First-principles data

Compound; Case; Theory; Remark; Sites stable in the +2 charge state, as a share of all sites [%]; Sites stable in the 0 charge state, as a share of all sites [%]
V_O in a-In-Ge-O (In:Ge = 5:1); 23 sites able to capture electrons sampled, E_F − E_CBM = 0; HSE; "a learned potential made the glass; not checked against measurements"; 87; 13
an O vacancy in amorphous In-Ga-Sn oxide (In:Ga:Sn = 1:1:1); 12 sampled sites that can trap electrons, Fermi level at the conduction band minimum; r²SCAN; "a learned potential made the glass; not checked against measurements"; 83; 17